{"formula": "Hg4S2SeTe", "sg": "P3m1, no. 156", "xc": "PBEsol", "formation energy [eV/atom]": -0.16}
{"formula": "IrPdGe", "sg": "P-62m, no. 189", "xc": "PBEsol+SOC", "remark": "doubtful: it includes the strain energy of another functional's geometry", "formation energy [eV/atom]": -0.26}